Simulation summary

Formula; System; Theory; Remark; N–C bond length [Å]; N–Hf bond length [Å]; Height z (z = 0 at the top heavy atom of the adsorbate-free surface) [Å]
α-cristobalite SiO2(101) surface with 4.9 single silanol groups per nm²; "N atom (in C4H13HfN2O; bonded to 2 C and Hf; one of 2 alike) of the adsorbed product of the step O-Hf(C5H5)(NMe2)2* + H2O → O-Hf(NMe2)2(OH)* + CpH (earlier: HfCp(NMe2)3 binds at O-H and loses NMe2 as HNMe2), coverage 0.61 per nm²"; r2SCAN+rVV10; the product may have lower forms; 1.45; 2.01; 2.5